Relaxed structures from a DFT study of these cases:
- W on Zn's site with added H near the interface of amorphous HfO2 on amorphous InGaZn4O7
- W on Zn's site near the interface of amorphous HfO2 on amorphous InGaZn4O7

They can include metastable forms and reference structures, such as a clean host or a free molecule. Learned potentials proposed many of the starting structures, and made any amorphous part.

A periodic cell (Ga11HHf40In11O157WZn43, charge +1, net moment 2 μB), relaxed in HSE06:
264
Lattice="11 0 0 0 11 0 0 0 26.5684" pbc="T T T"
O 4.368 8.63 0.131
O 10.985 7.116 0.511
O 2.941 6.476 0.642
In 1.578 2.478 0.829
O 6.746 8.914 0.926
O 9.729 9.472 0.868
Zn 0.17 10.773 1.014
Zn 7.349 7.066 1.072
O 6.186 5.49 1.312
Zn 5.974 1.771 1.432
O 1.349 4.433 1.399
Zn 2.833 8.342 1.435
O 1.852 9.94 1.512
O 5.231 10.969 1.475
In 7.987 10.439 1.563
Zn 4.442 6.005 1.924
Zn 3.374 0.031 2.049
O 10.965 1.545 1.98
Zn 10.212 7.905 2.135
O 7.894 1.376 2.228
O 2.711 1.816 2.432
O 9.009 4.069 2.526
Zn 5.501 9.135 2.526
Zn 7.025 4.316 2.622
Ga 9.382 2.304 2.673
O 8.483 7.168 2.721
O 5.592 3.073 2.787
O 4.192 7.754 2.861
Zn 1.567 5.102 3.158
O 3.557 5.308 3.528
O 0.215 6.473 3.535
O 7.101 9.885 3.566
Zn 1.035 1.752 3.714
In 3.797 3.119 3.731
O 10.31 9.116 3.87
O 4.092 10.446 3.859
In 9.162 5.606 3.997
Zn 8.232 8.528 4.323
Zn 5.855 0.134 4.438
O 9.98 1.784 4.422
O 1.77 3.445 4.352
O 7.278 4.695 4.555
Ga 3.666 6.949 4.561
Ga 0.456 7.89 4.681
Zn 10.139 10.867 4.683
O 2.256 8.323 4.806
O 4.952 1.869 5.082
Ga 2.839 10.056 5.08
O 1.358 0.288 5.169
Zn 6.385 3.163 5.27
O 8.297 7.083 5.585
O 10.116 4.861 5.739
O 5.121 7.325 5.654
Zn 1.087 4.503 5.847
Zn 6.584 6.011 5.887
Zn 9.565 2.986 5.985
O 2.457 5.925 5.957
O 9.117 10.326 6.224
O 6.259 10.736 6.433
O 0.07 7.693 6.454
O 5.461 4.407 6.611
Zn 4.57 0.968 6.744
O 7.841 2.315 6.699
Zn 5.525 8.883 6.745
O 3.697 9.969 6.729
Ga 1.121 1.227 6.783
O 0.387 2.876 6.883
Ga 7.894 0.443 6.978
Zn 3.833 5.196 7.171
In 9.484 6.38 7.197
Zn 2.028 7.4 7.194
Zn 10.461 9.384 7.34
O 2.715 1.157 7.728
O 0.125 0.178 7.913
O 7.674 5.436 7.956
In 6.602 3.561 8.199
O 5.259 1.919 8.347
O 1.6 8.942 8.296
O 3.602 6.868 8.371
Ga 2.784 10.368 8.432
O 2.591 4.161 8.461
O 6.467 8.308 8.506
Zn 0.646 3.748 8.666
O 10.658 5.419 8.697
O 9.72 8.131 8.796
O 7.867 0.19 8.881
Zn 3.459 2.534 8.991
Zn 5.899 0.278 9.144
Zn 4.472 8.253 9.429
O 4.365 10.152 9.405
In 6.574 6.37 9.465
O 5.205 4.732 9.633
In 8.114 9.189 9.563
Ga 0.439 0.594 9.683
O 0.353 2.349 9.969
In 3.224 5.539 10.004
In 0.58 8.658 10.06
O 2.066 10.879 10.227
O 7.186 3.143 10.255
Ga 10.007 5.877 10.31
O 10.385 10.305 10.51
Zn 7.784 1.368 10.629
O 3.67 2.333 10.933
O 8.22 6.245 10.856
O 5.304 7.278 10.854
O 6.119 0.466 11.135
O 2.471 8.202 11.057
Zn 5.333 3.438 11.175
In 3.981 0.183 11.337
O 0.106 7.021 11.262
O 10.031 4.357 11.407
Zn 8.052 4.294 11.473
Zn 10.684 2.543 11.735
H 2.606 8.893 11.716
O 7.972 9.213 11.662
O 9.029 1.45 12.14
W 1.849 6.481 12.223
Zn 9.419 10.47 12.153
Zn 2.622 2.478 12.549
Zn 8.054 7.445 12.523
Ga 4.95 7.729 12.582
O 4.637 9.553 12.61
O 1.363 4.881 12.742
Zn 6.513 10.419 12.769
O 5.249 3.924 13.044
O 3.581 6.598 13.118
O 0.835 2.002 13.208
Zn 10.197 5.02 13.193
O 3.814 0.979 13.339
O 8.191 4.026 13.402
O 6.386 7.03 13.526
O 1.447 7.933 13.462
Ga 8.286 2.198 13.741
O 6.627 1.457 13.811
O 9.414 6.727 13.798
O 10.137 10.078 13.868
Zn 6.595 4.973 14.098
Zn 0.683 0.279 14.228
Zn 3.914 5.01 14.246
Zn 10.648 8.197 14.21
O 3 3.266 14.384
O 7.184 9.582 14.424
Hf 4.962 2.226 14.57
Zn 4.006 10.374 14.591
O 10.674 4.507 14.997
O 9.275 1.566 15.137
Hf 1.138 3.133 15.129
O 4.447 8.452 15.065
O 2.054 10.109 15.076
Hf 2.434 7.933 15.327
Hf 6.464 7.981 15.542
Hf 8.79 10.289 15.508
O 5.385 3.971 15.651
O 2.881 5.987 15.673
O 7.241 6.077 15.711
Hf 9.284 5.833 15.776
O 0.886 1.364 15.931
O 0.428 7.531 15.935
O 4.833 0.799 16.016
O 8.663 8.253 16.093
O 8.329 4.092 16.343
O 10.513 9.991 16.524
O 7.675 0.467 16.676
O 1.796 3.701 16.92
Hf 8.825 2.254 17.127
O 5.159 6.514 17.086
Hf 1.418 10.641 17.084
O 2.671 8.853 17.213
O 6.025 9.138 17.159
Hf 6.53 4.763 17.333
Hf 3.256 5.071 17.434
O 9.825 6.215 17.627
Hf 5.895 0.176 17.704
Hf 10.434 8.166 17.659
Hf 4.436 8.1 18.146
O 7.236 2.837 18.229
O 10.162 3.603 18.165
O 2.086 1.05 18.261
O 10.131 1.114 18.256
O 4.788 4.154 18.336
Hf 0.873 2.563 18.584
O 3.032 6.534 18.717
O 0.417 9.712 18.727
O 7.456 5.841 18.777
O 8.864 8.753 18.889
O 4.558 10.06 18.874
O 7.385 0.216 19.13
O 5.127 1.577 19.253
O 2.248 4.071 19.305
Hf 9.278 5.109 19.332
O 0.531 7.269 19.377
Hf 9.349 10.71 19.575
O 5.546 7.632 19.82
Hf 4.148 3.335 20.1
Hf 7.111 1.991 20.288
Hf 1.724 5.85 20.328
Hf 7.613 7.861 20.252
O 8.495 3.655 20.468
Hf 1.066 8.96 20.52
Hf 4.322 0.075 20.565
O 0.519 2.177 20.551
O 10.817 4.931 20.726
O 2.377 10.502 20.659
O 8.902 1.189 20.836
O 8.857 6.519 20.928
O 3.313 1.823 21.137
O 5.857 3.482 21.094
O 2.583 7.682 21.124
O 10.784 10.453 21.099
O 3.547 5.063 21.293
O 8.289 9.577 21.269
O 6.089 0.627 21.505
Hf 9.869 2.763 21.672
Hf 4.686 7.399 21.707
O 4.711 9.502 21.843
Hf 1.551 0.94 21.88
O 10.927 7.977 22.049
O 6.683 8.023 22.155
O 1.345 5.839 22.426
Hf 10.108 6.021 22.549
O 7.854 2.556 22.723
O 5.766 5.911 22.664
Hf 6.568 10.075 22.701
O 1.666 3.106 22.912
Hf 9.905 9.858 22.899
O 10.793 1.224 22.996
Hf 6.511 4.08 22.981
O 1.431 9.744 22.971
O 10.262 4.012 23.218
Hf 2.878 4.554 23.193
O 3.668 7.365 23.442
Hf 1.626 7.703 23.363
O 8.235 5.492 23.451
O 4.603 3.47 23.637
O 8.276 10.883 23.561
O 2.524 0.893 23.71
O 8.886 8.2 23.726
Hf 7.082 7.108 24.093
O 5.715 0.623 24.273
O 0.004 6.774 24.451
O 6.098 8.932 24.492
Hf 0.436 2.525 24.554
Hf 7.74 1.488 24.676
O 2.485 5.673 24.84
O 10.716 9.75 24.805
Hf 4.075 1.854 24.881
Zn 9.067 4.182 24.927
Hf 1.823 10.438 24.946
O 7.132 3.565 24.976
O 9.495 2.137 25.18
O 2.147 8.442 25.207
O 5.612 6.146 25.281
O 2.361 2.946 25.494
Hf 3.908 7.165 25.486
Hf 9.878 8.095 25.633
O 10.923 4.172 25.719
O 3.633 0.04 25.811
O 8.208 7.008 25.882
O 0.839 0.914 26.005
Hf 5.553 10.178 26.08
O 7.305 0.335 26.297
Zn 5.877 4.394 26.251
O 5.052 2.616 26.449
Hf 1.106 5.638 26.378

A periodic cell (Ga11Hf40In11O157Zn44), relaxed in r2SCAN:
263
Lattice="11 0 0 0 11 0 0 0 26.5684" pbc="T T T"
O 4.387 8.593 0.096
O 2.939 6.453 0.634
O 10.935 7.106 0.568
In 1.469 2.531 0.823
O 6.751 8.963 0.922
O 9.696 9.486 0.918
Zn 0.115 10.801 1.044
Zn 7.311 7.103 1.124
O 6.146 5.542 1.325
Zn 2.846 8.364 1.398
O 1.851 9.971 1.378
Zn 5.861 1.796 1.453
O 1.272 4.485 1.46
O 5.154 10.973 1.513
In 7.961 10.512 1.595
O 10.832 1.589 2.01
Zn 4.387 5.994 1.969
Zn 3.298 0.061 2.115
Zn 10.137 7.915 2.203
O 7.766 1.45 2.297
O 2.597 1.861 2.463
Zn 5.513 9.153 2.506
O 5.351 3.248 2.6
O 8.863 4.127 2.683
Zn 6.888 4.359 2.712
Ga 9.267 2.363 2.768
O 8.387 7.25 2.797
O 4.214 7.805 2.843
Zn 1.428 5.173 3.219
O 3.408 5.435 3.627
O 7.014 9.961 3.593
Zn 0.947 1.839 3.702
O 0.071 6.501 3.665
In 3.692 3.21 3.763
O 10.221 9.164 3.94
O 3.94 10.571 3.978
In 9 5.706 4.137
Zn 5.732 0.202 4.423
O 1.674 3.526 4.445
O 9.915 1.87 4.511
O 2.151 8.337 4.548
Zn 8.164 8.681 4.464
O 7.048 4.87 4.637
Ga 3.616 7.083 4.569
Zn 10.086 10.934 4.736
Ga 0.366 7.94 4.795
O 1.225 0.298 5.073
O 4.986 2.046 5.051
Ga 2.689 10.024 5.142
Zn 6.318 3.355 5.494
O 8.223 7.195 5.686
O 5.004 7.399 5.728
Zn 0.999 4.688 5.942
O 9.996 4.951 5.871
Zn 9.508 3.057 6.104
Zn 6.474 6.141 6.101
O 8.848 10.398 6.134
O 2.305 6.079 6.356
O 5.949 10.822 6.419
Ga 1.134 1.351 6.626
O 0.04 7.931 6.596
Zn 4.641 1.302 6.799
O 7.722 2.404 6.756
O 0.402 2.985 6.932
O 5.307 4.514 6.88
Zn 5.256 8.959 6.878
O 3.224 9.488 6.853
Ga 7.628 0.485 6.968
In 9.417 6.567 7.343
O 2.803 1.148 7.379
Zn 10.147 9.555 7.389
Zn 3.683 5.319 7.52
Zn 1.945 7.626 7.625
O 0.079 0.283 7.705
O 7.577 5.538 7.98
In 6.55 3.663 8.429
Ga 2.617 10.465 8.416
O 5.186 2.051 8.528
O 6.218 8.342 8.489
Zn 0.624 3.876 8.72
O 10.653 5.549 8.721
O 7.622 0.242 8.788
O 9.351 8.384 8.773
O 2.581 4.124 8.911
O 3.493 6.896 8.95
O 1.438 9.085 8.864
Zn 3.275 2.327 9.214
Ga 0.184 0.914 9.444
O 4.197 10.367 9.445
Zn 5.746 0.547 9.604
In 6.662 6.466 9.616
Zn 4.53 8.427 9.749
O 1.993 0.771 9.819
O 10.711 2.601 9.862
In 7.672 9.321 9.869
O 5.339 4.836 10.019
In 10.907 8.947 10.343
O 9.976 10.905 10.345
O 7.352 3.071 10.425
Zn 8.244 1.31 10.469
In 3.258 5.434 10.481
Ga 10.279 5.9 10.461
O 8.422 6.092 10.852
O 0.587 7.075 11.025
O 6.237 7.948 11.034
O 3.991 2.084 11.094
O 6.809 10.953 11.177
Zn 5.554 3.317 11.362
In 3.269 10.919 11.447
O 8.978 8.853 11.532
Zn 8.405 4.247 11.618
O 10.399 4.541 11.734
O 3.88 8.923 11.668
Zn 10.786 2.625 11.818
O 1.354 9.868 11.858
Zn 2.171 8.003 12.013
O 2.172 4.499 12.123
O 3.876 6.441 12.245
O 9.106 1.604 12.321
Zn 9.366 10.624 12.264
Zn 2.646 2.629 12.353
Zn 8.223 7.352 12.489
Ga 5.085 7.798 12.602
Zn 0.586 5.506 13.02
Zn 6.286 10.896 13.045
O 0.989 1.737 13.102
O 5.198 3.908 13.198
O 4.341 0.416 13.296
O 6.533 6.994 13.51
O 8.226 4.131 13.567
Zn 3.533 5.032 13.581
O 1.425 7.265 13.634
Zn 0.965 10.774 13.555
O 9.555 6.665 13.823
O 6.678 1.656 13.936
Ga 8.377 2.309 13.915
O 10.165 9.984 13.909
Zn 6.495 5.052 14.021
O 3.035 2.843 14.314
Zn 10.72 8.129 14.272
O 7.145 9.629 14.295
O 4.479 8.369 14.495
O 0.016 4.301 14.638
Hf 4.939 2.275 14.733
Zn 4.053 10.307 14.89
O 2.071 9.994 14.971
Hf 1.162 2.714 15.056
O 9.386 1.494 15.208
Hf 9.31 5.268 15.292
Hf 2.555 7.745 15.294
O 3.104 5.799 15.356
Hf 8.762 10.301 15.433
Hf 6.567 7.859 15.511
O 7.307 5.895 15.656
O 5.194 3.819 15.995
O 4.761 0.761 16.105
O 0.664 7.818 16.062
O 8.477 8.332 16.122
O 8.264 3.736 16.2
O 0.808 1.234 16.251
O 7.599 0.451 16.625
O 10.324 9.934 16.65
O 2.015 3.469 16.756
O 5.309 6.579 16.934
O 2.975 8.808 17.036
O 5.857 9.13 16.958
Hf 1.354 10.337 16.982
Hf 3.492 4.805 17.133
O 9.812 5.99 17.085
Hf 8.846 2.071 17.229
Hf 6.692 4.688 17.38
Hf 10.217 7.958 17.492
Hf 5.878 0.095 17.715
O 10.317 3.478 18.05
Hf 4.481 7.958 18.149
O 2.142 0.615 18.285
O 7.318 2.851 18.321
O 10.177 0.958 18.365
Hf 1.022 2.248 18.364
O 2.997 6.319 18.37
O 4.953 4.295 18.483
O 0.588 9.209 18.61
O 7.713 5.831 18.728
O 8.855 8.638 18.936
O 4.727 9.894 18.966
O 7.449 0.256 19.098
O 5.125 1.514 19.217
O 2.335 3.817 19.189
Hf 9.618 5.099 19.156
O 0.203 6.679 19.196
Hf 9.299 10.613 19.626
O 5.628 7.423 19.807
Hf 4.196 3.244 20.064
Hf 1.804 5.641 20.11
Hf 7.678 7.658 20.271
O 0.665 1.993 20.435
Hf 7.215 2.017 20.368
O 8.681 3.631 20.385
Hf 1.123 8.835 20.463
Hf 4.38 10.993 20.575
O 10.961 4.656 20.74
O 2.693 7.534 20.724
O 2.435 10.321 20.704
O 8.979 1.14 20.892
O 8.968 6.366 20.941
O 10.862 10.347 21.036
O 5.895 3.458 21.098
O 3.373 1.702 21.186
O 3.53 4.945 21.224
O 8.339 9.502 21.298
O 6.159 0.53 21.467
Hf 10.091 2.747 21.514
Hf 4.696 7.357 21.671
Hf 1.597 0.807 21.851
O 4.753 9.422 21.859
O 10.959 7.923 22.035
O 6.731 7.938 22.144
O 1.381 5.859 22.343
Hf 10.175 5.884 22.497
O 7.76 2.51 22.678
O 5.719 5.875 22.653
Hf 6.638 9.995 22.684
O 10.828 1.136 22.94
O 1.654 3.102 22.854
Hf 9.944 9.85 22.886
Hf 6.494 4.055 23.003
O 1.464 9.683 23.043
Hf 2.865 4.546 23.14
O 10.271 3.918 23.193
O 3.594 7.362 23.38
O 8.258 5.465 23.468
Hf 1.553 7.648 23.454
O 4.581 3.441 23.623
O 8.303 10.865 23.554
O 2.404 0.909 23.787
O 8.87 8.232 23.773
Hf 7.109 7.071 24.105
O 5.708 0.594 24.26
Hf 0.468 2.446 24.499
O 10.953 6.713 24.492
O 6.098 8.897 24.487
Hf 7.728 1.478 24.633
O 2.439 5.67 24.807
O 10.711 9.732 24.835
Hf 4.054 1.839 24.867
Zn 9.098 4.127 24.906
O 7.147 3.552 24.997
Hf 1.81 10.399 25.039
O 9.512 2.087 25.118
O 5.601 6.094 25.255
O 2.101 8.375 25.291
O 2.355 2.937 25.505
Hf 3.908 7.129 25.455
O 10.952 4.113 25.727
Hf 9.839 8.098 25.669
O 3.645 0.009 25.799
O 8.167 7.018 25.927
O 0.806 0.905 26.052
Hf 5.557 10.171 26.057
O 7.283 0.363 26.308
Zn 5.886 4.381 26.291
O 5.046 2.604 26.41
Hf 1.073 5.651 26.382
